V_O with added N near the a-Al2O3/a-In3GaZn2O8 interface (0.4 Å into the amorphous In3GaZn2O8 from interface 1) was studied in DFT (r2SCAN) (remark: one site in one model; a lower structure may be missing; not checked against measurements), where its binding energy Eb referenced to an isolated N atom, positive for a bound state, for the Fermi level at the valence band maximum of amorphous In3GaZn2O8 equals 0.15 eV, its dissociation energy for release of a free N atom, EF at midgap of a-In3GaZn2O8 equals 1.04 eV and its nitrogen binding energy (positive when bound, relative to the free atom) for EF at the bottom of the conduction band of amorphous In3GaZn2O8 equals 2.22 eV.
MoOBr4* on the Mo/N-terminated β-Mo2N(001) surface was studied in RPBE//rev-vdW-DF2 (remark: the same calculation in rev-vdW-DF2 missed its lab check), where its adsorption energy E_ads (negative = bound) equals -4.39 eV and its ΔE_form (ref. Mo(s), HBr(g), H2O(g), H2(g)) equals -5.34 eV.
The reaction Si-OH + H2 → Si-H + H2O of one molecule with one Si-OH bond in SiO2 (amorphous, Si:OH = 6:1, model formula Si36O75H6) (at one 1.62 Å bond picked as typical, with the attacked Si bonded to 4 O, and the leaving O to 1 H and 1 Si at an angle of 124° to the bond) was studied in PBE0-D3(BJ) on r2SCAN+rVV10 geometries (remark: the glass is a bond-switching model), where its computed Eg(Γ) before the molecule arrives equals 8.32 eV, its computed Γ-point electronic gap of the cell in the initial state (molecule in place, not yet reacted) equals 8.20 eV, its computed electronic gap of the cell at k = 0 in the transition state (TS) equals 7.49 eV and its computed HOMO–LUMO gap of the product cell at Γ equals 8.39 eV.
Within r2SCAN+rVV10, one CH4 molecule in hydrogenated amorphous silicon carbonitride (SiCN:H) with 21% H (modelled as Si46N32C26H28) (at one cell's bottleneck, in a ring of 7 Si, 2 C and 5 N atoms, centred 0.42 Å from the nearest atom of the undisturbed glass, closest contact H to Si 1.86 Å) (remark: not checked against measurements; the glass is a bond-switching model; bonds of the glass change; for the intact gas, which may also react with the glass) is found to have an ETS − E_gas for permeation (TS: highest point of the easiest path through the glass, gas: free-gas reference state) of 6.72 eV, a diffusion barrier (highest point on the lowest-barrier path through the glass, relative to the lowest-energy site) of 6.84 eV and a zero-point energy correction to the permeation barrier of 0.19 eV.
Within r2SCAN on HSE06 geometries, a complex of an arsenic substitutional and a platinum substitutional (As(Si)–Pt(Si)) in diamond cubic Si (Fd-3m) (charge 0, spin 1/2, about Cs symmetry, nucleus: As with 3 Si at 2.37 to 2.38 Å and 1 Pt at 2.43 Å, part of the defect, 2.43 Å from the atom with the most spin) is found to have a ⁷⁵As nuclear quadrupole coupling constant of -110 MHz and a ∫(ρ↑ − ρ↓) dV over the atom's Voronoi cell of 0.011 electrons.
Within ωB97M-V//ωB97X-D3(BJ), the gas-phase dissociative electron attachment e⁻ + TaCl(OEt) → TaCl⁻ + OEt (remark: not checked against measurements; a ground state's spin is unsure; spin-contaminated; a structure keeps a stray imaginary mode) is found to have a thermochemical onset at 0 K of 4.23 eV.
CFCOH(ads) → CFCO(ads) + H(ads) on the Rh(211) surface was studied in rev-vdW-DF2, where its length of the breaking O-H bond in the transition state equals 1.45 Å, its magnitude of the imaginary vibrational wavenumber at the saddle point, slab kept rigid equals 1008 cm-1, its net Bader charge of the adsorbate at the transition state equals -0.44 e and its ZPVE correction to the forward barrier height equals -0.22 eV.
Within DD-PBE0, substitutional N at the O site in a-InGaZnO with In:Ga:Zn = 10:1:1 (at an O site originally bonded to Ga at 1.84 Å, In at 2.04 Å, In at 2.14 Å) (remark: a learned potential made the glass; not checked against measurements, and a related check on crystals missed; a single hole may be bound too weakly; one site in one model) is found to have an effective U parameter (correlation energy) of -0.14 eV.
oxygen vacancy in amorphous gallium–zinc oxide (Ga:Zn atomic ratio 5:1) (174-atom sample no. 8) was studied in HISS (remark: a learned potential made the glass; not checked against measurements), where its E_CBM − ε(+2/0), each charge state in its own ground-state site equals 0.57 eV.
the reaction NbCp(CO)4* + H* → Nb(CO)4* + CpH* on Si-terminated NbSi2(10-12) was studied in rev-vdW-DF2 (remark: this method puts whole depositions too far uphill; the surface itself rearranges), where its reaction energy for separately adsorbed reactants and products equals -0.64 eV.
Within rev-vdW-DF2, the reaction Ta(CH3CH(CH2)CH3)(CH3)3Cl* → Ta(CH3C(CH2)CH3)(CH3)3Cl* + H* on Al-terminated Al3Ta(110) (remark: this method missed its lab check; further bonds break past the saddle) is found to have a transition-state energy relative to the adsorbed reactant of 1.02 eV.
Within optB88-vdW//rev-vdW-DF2, scission of chemisorbed SiH3CH3 into adsorbed SiH2CH3 and adsorbed H on CsCl-type RuSi(110) with Ru/Si termination (remark: the same calculation in rev-vdW-DF2 missed its lab check; it probably has a faster way to split) is found to have a transition-state energy relative to the adsorbed reactant of 0.36 eV and a transition-state level on the energy profile, with the gas-phase reactant as zero of -1.11 eV.
An In atom (neighbours O at 2.07, 2.07, 2.16, 2.29 and 2.29 Å; nearest metal Ga at 3.01 Å; 2.13 Å from the defect) at an O vacancy (charge +1; the missing O was bonded to 2 In and 1 Ga; nearest metals Ga at 1.8 Å, In at 2.1 Å, In at 2.7 Å, In at 2.9 Å and In at 3.7 Å) in amorphous In-Ga-O with In:Ga = 3:1 was studied in HSE06 on r2SCAN geometries (remark: a learned potential made the glass; this form is never the stable one in HSE06), where its s contribution to the local spin moment in the PAW sphere equals 0.013 electrons, its p-electron spin moment of the atom within its PAW sphere equals 0.018 electrons and its spin-up minus spin-down d occupation in the atom's PAW sphere equals 0.013 electrons.
The reaction PhPO3H2 → C6H6O3P* + H* (by C-H scission; PhPO3H2 = phenylphosphonic acid) on pristine Mo(110) (1.12 nm² cell) was studied in rev-vdW-DF2//r2SCAN+rVV10 (remark: not checked against measurements), where its ΔE_rxn (separated reactants → adsorbed products) equals -3.90 eV.
gaseous Mo(OH)3⁺ (triplet, cation of: trihydroxomolybdenum) was studied in ωB97M-V//ωB97X-D3(BJ) (remark: a ground state's spin is unsure), where its ΔE(triplet → singlet) excluding zero-point energy equals 0.06 eV.
Within transition-state theory on HSE06-D3(BJ)//r2SCAN+rVV10, the reaction O-SiMe3* + N2O → O-SiMe2(OMe)* + N2 (oxidant's insertion; following O-H* + SiMe3(NMe2) → O-SiMe3* + HNMe2; the grafted Si is bonded to one O of the surface) on hydroxylated (101) surface of α-cristobalite SiO2, 4.9 OH nm⁻², all single silanols (1.63 nm² cell) (remark: not checked against measurements) is found to have a log10 r (r in s⁻¹ per free site), from the gas phase at 1 Torr and 100 °C of -33.7, a log10 r (r in s⁻¹ per free site), from the gas phase at 1 Torr and 200 °C of -26.1, a log10 r (r in s⁻¹ per free site), from the gas phase at 1 Torr and 300 °C of -21.2, a log10 r (r in s⁻¹ per free site), from the gas phase at 1 Torr and 400 °C of -17.7, a log k (base 10, s⁻¹) referenced to the adsorbed state, T = 100 °C of -27.0 and a log k (base 10, s⁻¹) referenced to the adsorbed state, T = 200 °C of -18.8.
Within RPBE, Pd_ad on Pd/Si-terminated Pd2Si(10-10) (Fe2P type) (ideal cut, lowest-energy termination) (remark: the same calculation in r2SCAN missed its lab check on pure metals' adatoms; the crystal distorts easily, so it may depend on the cell) is found to have a migration energy barrier in the [001] direction of 0.71 eV and an activation energy for diffusion along [001] (formation + migration), stoichiometric crystal at 300 °C of 0.86 eV.
Within ωB97M-V//ωB97X-D3(BJ), gaseous WCl3Br (name: bromotrichlorotungsten) is found to have a contribution of tungsten 5d atomic orbitals to the molecular orbital that loses an electron on vertical ionization of 62 %, a contribution of chlorine 3p atomic orbitals to the molecular orbital that loses an electron on vertical ionization of 25 %, a contribution of bromine 4p atomic orbitals to the molecular orbital that loses an electron on vertical ionization of 10 % and a r_rms (ionized orbital, vertical ionization) of 1.8 Å.
the reaction SiI2OC(CH3)(CHC(CH3)(O))* → acac* + SiI2* on Ni/Si-terminated NiSi(111) (acac: acetylacetonate) was studied in harmonic transition-state theory on RPBE//rev-vdW-DF2 (remark: the surface itself rearranges; a bond is so stretched that an adsorbate may be little more than its pieces), where its log10 of the reverse rate constant in s⁻¹ at 300 °C, per site at unit coverages equals 3.6.
the conversion of surface-bound Sc(C5H5)2Cl and AlH2 into surface-bound Sc(C5H5)2 and AlH2Cl on the Al3Sc(111) slab with mixed Al/Sc termination was studied in harmonic transition-state theory on rev-vdW-DF2 (remark: this method missed its lab check on barriers), where its log10 of the forward rate constant in site⁻¹ s⁻¹ at 200 °C and unit coverages equals 6.4, its log10 of the forward rate constant in site⁻¹ s⁻¹ at 300 °C and unit coverages equals 7.5, its log10 of the forward rate constant in site⁻¹ s⁻¹ at 400 °C and unit coverages equals 8.3 and its log10 of the reverse rate constant in s⁻¹ at 300 °C, per site at unit coverages equals 10.4.
Within r2SCAN+rVV10, initially bare C-type (bixbyite) In2O3(111) after HF adsorption to a surface coverage of 5.1 per square nanometer (1.78 nm² cell) (remark: a rebuilt layer, which a real surface needn't reach; from a provisional projection) is found to have a bond-averaged ICOHP before surface treatment for the retained back bonds to indium of a raised surface oxygen atom binding 1 added H of -4.77 eV and an average ICOHP(O–In) after modification over the back bonds that remain intact for a lifted surface O bound to 1 added H of -3.59 eV.
An O atom (bonded to 2 Ga and 1 Zn; 3.29 Å from the defect) at interstitial H (charge -1; as a hydroxyl; nearest metals Ga at 2.4 Å, Zn at 2.6 Å, In at 2.8 Å, In at 2.9 Å and Ga at 3.2 Å) in amorphous In-Ga-Zn-O (In:Ga:Zn = 1:4:1) was studied in LAK on r2SCAN geometries (remark: such values missed their lab check; a learned potential made the glass; metals trap two of the electrons, and in HSE06 such forms are almost never as stable as charge +1), where its nuclear quadrupole coupling constant C_Q of ¹⁷O equals 4.18 MHz.
Within r2SCAN on r2SCAN+rVV10 geometries, a surface Si atom (bonded to Ti and 2 Si, and to F and N of the adsorbate; 0.7 Å above the adsorbate-free surface's top heavy atom) beside reacted NF3 (split into N (on Si and Ti), F (on Si) and 2 × F (on Ti)) on bare C54-TiSi2(001) (coverage 0.64 per nm²) (remark: the thin slab distorts; the surface is metastable, as it has a lower form; other products may be lower) is found to have a Bader charge on Si in the ground state of 1.48 e and a Si Bader charge (core-hole state, incl. hole charge) of 1.08 e.
Within ωB97M-V//r2SCAN+rVV10, the reaction C2H6ClOSi* + H* → C2H7ClOSi at a full inhibitor layer of dichlorodimethylsilane (bound by SiMe2Cl2 + H* → SiC2H6Cl* + HCl; 3.6 per nm²) on amorphous Al2O3 with 7.2 OH per nm² (1.11 nm² cell) (remark: r2SCAN+rVV10 missed its lab check on layers' densities and losses; one patch of a glass that a learned potential made; the slab has a lower form) is found to have an activation barrier of 0.76 eV, a ΔE_rxn to the adsorbed products of 0.62 eV, a ΔE_rxn to the separated products of 1.51 eV and an energy of desorption of the volatile product of 0.89 eV.